Q: What does r²SCAN give for magnesium at the coincidence-lattice interface of copper (111) with the (0001) face of β-phase Si3N4 (0.50 nm² of interface per solute atom, surface cell ratio 9:1, relative rotation 0°, residual Si3N4 strain -0.3% / -0.3%) (remark: this method missed its lab check; an idealized interface, with no sites tried inside the Si3N4; the conductor would break within itself first; the fracture surfaces are metastable)?
A: The Rice-Wang change in cleavage work per impurity atom (negative when embrittling), impurity left on the Cu side of the cleaved interface is -0.06 eV and the change in work of separation per unit area (solute on the Cu fracture surface) is -0.02 J/m^2.

Task: estimate the GGA-PBEsol result for N at the Σ27(115)[1-10] STGB in fcc Cu (area per solute atom of 1.00 nm²) (remark: only its sign in r2SCAN was checked against measurements).
Answer: Rice-Wang change in cleavage work per impurity atom (negative when embrittling), impurity left in place on cleavage -0.24 eV